[HISS] Si vacancy with added H near the interface of pseudomorphic Si0.75Ge0.25 on Si(001), at a depth of 3.4 Å in the Si from interface 1 (remark: one site in one model; a nearby site is lower; a lower state of another sort isn't counted; not checked against measurements): final-minus-initial energy of the passivation reaction, exchanging atoms with molecular H2, at EF = Ev + Eg/2 of Si0.75Ge0.25 = -1.12 eV
[r²SCAN] substitutional N on an O site near the amorphous HfO2/amorphous SiO2 interface, z = 1.3 Å into a-HfO2 (z = 0 at interface 1), bonding neighbors: 3 Hf (remark: one site in one model; a nearby site is lower; a lower state of another sort isn't counted; includes a wider rearrangement of the stack; not converged with the cell's size; an unsure charge correction; the same calculation in HSE06 missed its lab check): effective U for charge state +4 = -0.51 eV, effective U for charge state +3 = -0.18 eV